{"formula": "LiLa2AsO6", "sg": "R-3, No. 148", "xc": "G0W0 with the Bethe-Salpeter equation (from r2SCAN)", "energy of the lowest direct exciton by G0W0 and the Bethe-Salpeter equation [eV]": 6.82, "theoretical binding energy of the exciton that the optical gap counts [eV]": 0.45}